DFT results

When rhombohedral Pd3 Rh1 Te6 (R3) is calculated with r²SCAN, the permittivity at 633 nm (ε1) is -2.0 and the permittivity at 633 nm (ε2) is 20.
When tetragonal Ag15 Ga4 In1 (P4/mmm) is calculated with r²SCAN, the permittivity at 633 nm (ε1) is -22 and the permittivity at 633 nm (ε2) is 5.8.
When cubic Mg1 Ni4 Sr1 (F-43m) is calculated with r²SCAN, the permittivity at 633 nm (ε1) is -8.1 and the permittivity at 633 nm (ε2) is 17.
We ran r²SCAN on SrSc2In3 (P4/mmm) and found that its permittivity at 633 nm (ε1) is -2.0 and its permittivity at 633 nm (ε2) is 21.
We ran r²SCAN on tetragonal Au4 In1 Mg1 Y2 (P4/mmm) and found that its permittivity at 633 nm (ε1) is -13 and its permittivity at 633 nm (ε2) is 10.
When monoclinic Ga1 Rh2 Sr2 (C2/c) is calculated with r²SCAN, the permittivity at 633 nm (ε1) is 1.8 and the permittivity at 633 nm (ε2) is 19.
We ran r²SCAN on HfTaGa (Fmmm) and found that its permittivity at 633 nm (ε1) is 5.2 and its permittivity at 633 nm (ε2) is 18.
When tetragonal Al1 Ru1 Sc2 (P4/mmm) is calculated with r²SCAN, the permittivity at 633 nm (ε1) is 4.8 and the permittivity at 633 nm (ε2) is 20.
We ran r²SCAN on monoclinic Ge2 Ir1 Y2 (C2/m) and found that its permittivity at 633 nm (ε1) is 6.8 and its permittivity at 633 nm (ε2) is 16.
We ran r²SCAN on tetragonal Al3 Mg1 Sc4 (P4/mmm) and found that its permittivity at 633 nm (ε1) is -2.5 and its permittivity at 633 nm (ε2) is 26.
We ran r²SCAN on tetragonal Ge1 Hf4 P1 (P4/mcc) and found that its permittivity at 633 nm (ε1) is 4.0 and its permittivity at 633 nm (ε2) is 22.
We ran r²SCAN on orthorhombic C1 Sc3 Se2 (Immm) and found that its permittivity at 633 nm (ε1) is 11 and its permittivity at 633 nm (ε2) is 4.5.